We ran PBE+D3(BJ) on 1T'-tantalum(IV) telluride (C2/m) (-3% axial strain in the [100] direction) and found that its density of states within about 0.2 eV of the Fermi energy is 0.356 states/eV per atom, its strain energy per atom is 4.950 meV per atom and its σ (uniaxial, tension positive) is -2.179 GPa.
When Fe2AsBr (P-6m2) is calculated with GGA-PBE, the density of states within about 0.2 eV of the Fermi energy is 0.888 states/eV per atom, the average v_F is 2.185 10⁵ m/s, the spin polarization near E_F is -48.56 % and the largest local magnetic moment (spin contribution) is 1.838 Bohr magnetons.
When rock-salt tin antimonide (Fm-3m) (-2% axial strain in the [111] direction) is calculated with WC (remark: doubtful: the k-mesh, or the interpolation on it, may be too coarse), the density of states within about 0.2 eV of the Fermi energy is 0.499 states/eV per atom and the average v_F is 12.71 10⁵ m/s.
We ran r²SCAN on a two-dimensional structure of titanium(IV) telluride and found that its density of states within about 0.2 eV of the Fermi energy is 0.424 states/eV per atom.